{"formula": "amorphous multicomponent oxide with In, Ga and Zn cations in a mole ratio of 1:3:2", "case": "O atom (neighbours Ga at 1.86 Å (which has 4 O), Ga at 1.92 Å (5 O), In at 2.13 Å (5 O)), undefected host, quenched structure no. 7, broadening width 1 eV, energies corrected to reproduce the experimental peak in ZnO", "xc": "r²SCAN with a full core hole", "remark": "such values missed their lab check; a learned potential made the glass", "oxygen K-edge XAS onset (0.25 Mb cross-section threshold) [eV]": 532.46, "centroid energy of the O K-edge absorption spectrum between 528 and 548 eV [eV]": 538.48, "O K-edge NEXAFS peak position (1st of 2) [eV]": 537.0, "O K-edge NEXAFS peak energy (2nd peak out of 2) [eV]": 544.2}
{"formula": "hydroxyl-terminated hexagonal La₂O₃(0001) with a surface OH density of 10.0 nm⁻²", "case": "O atom (in C4H13HfN2O; bonded to H and Hf; accepting an H bond from O) of the adsorbed product of the step O-Hf(NMe2)3* + H2O → O-Hf(NMe2)2(OH)* + HNMe2 (earlier: Hf(NMe2)4 binds at O-H and loses NMe2 as HNMe2), at a coverage of 0.83/nm²", "xc": "PBEsol ΔSCF on r²SCAN+rVV10 geometries", "remark": "not checked against measurements; one of several forms of this termination; the surface is metastable, as it has a lower form; the product may have lower forms; a little less sure, as it converged slowly", "O 1s XPS peak shift in binding energy, referenced to O with 2 bonded H neighbours in H₂O vapour [eV]": -5.50}
{"formula": "gas-phase dissociative electron attachment e⁻ + CrCpF → CrF⁻ + Cp", "xc": "ωB97M-V//ωB97X-D3(BJ)", "remark": "not checked against measurements", "0 K thermochemical limit for the reaction [eV]": 2.30}
{"formula": "amorphous Ga-Zn oxide (Ga:Zn = 1:1)", "case": "O atom (bonded to 1 Ga and 3 Zn; to 1 Ga and 2 Zn without the defect; 3.02 Å from the defect) at interstitial H (charge -1; as H on metal; nearest metals Zn at 1.7 Å, Zn at 1.7 Å, Zn at 2.8 Å, Zn at 3.1 Å and Ga at 3.2 Å)", "xc": "HSE06 on r²SCAN geometries", "remark": "such values missed their lab check; a learned potential made the glass; usually not the lowest form at this charge; the sign means little, as η is near 1", "¹⁷O quadrupole coupling constant (C_Q) [MHz]": -3.15}
{"formula": "initially bare TiN(100), then modified (added O: 8.4 per nm²)", "case": "recoil ejection of TiO4 from the surface, kick along the outward normal to the group TiO4 as a whole with ligands that it shared with its neighbours, which has 1 Ti-N and 4 O-Ti bonds to the surface and whose Ti lies 0.25 Å below the highest atom, 0.71 nm² cell at 0 K", "xc": "PBEsol on r²SCAN geometries", "remark": "not checked against measurements", "unrelaxed binding energy of TiO₄ (cost of removal as a neutral unit, all atoms fixed) [eV]": 22.30}
{"formula": "In₂O₃ in the amorphous state", "case": "O atom (neighbours In at 2.08 Å (which has 5 O), In at 2.12 Å (3 O), In at 2.15 Å (6 O); 2.79 Å from the defect) at an O vacancy (charge 0; the missing O was bonded to 3 In; nearest metals In at 1.8 Å, In at 2.0 Å, In at 2.6 Å, In at 3.5 Å and In at 3.8 Å)", "xc": "HSE06 ΔSCF on r²SCAN geometries", "remark": "not checked against measurements; a learned potential made the glass; the structure isn't a minimum in HSE06", "O 1s chemical shift in binding energy, referenced to the average of all O sites in the defect-free film [eV]": -0.34}
{"formula": "COOH adsorbed on Mo(110) with a precoverage of 1.7 (CH₃)₃CN nm⁻²", "case": "A = 1.75 nm²", "xc": "r²SCAN+rVV10//rev-vdW-DF2", "remark": "the same calculation in rev-vdW-DF2 missed its lab check on clean surfaces; the clean surface's cell may differ in width", "weakening of adsorption relative to the clean surface (positive if weaker) [eV]": -0.05}
{"formula": "monoclinic zirconia", "case": "(Nb(Zr)–Hᵢ) defect complex, charge -1, spin 1/2, about C1 symmetry, nucleus: O with 3 Zr at 2.13 to 2.23 Å and 1 Nb at 2.24 Å, 2.24 Å from the atom with the most spin", "xc": "PBEsol on HSE06 geometries", "Fermi contact hyperfine coupling a_iso of ¹⁷O [MHz]": 0.89, "electron–nuclear dipolar coupling constant T for ¹⁷O (A∥ = A_iso + 2T) [MHz]": -3.08, "¹⁷O quadrupolar coupling constant CQ [MHz]": -1.36, "N↑ − N↓ in the atom's Voronoi cell [electrons]": 0.029}